According to PBEsol, ordered SnSe0.5Te0.5 (space group P4/mmm) (lattice fixed to that of Ge2SeTe) (remark: without LO-TO splitting) has a top zone-centre optical mode of 175 cm⁻¹.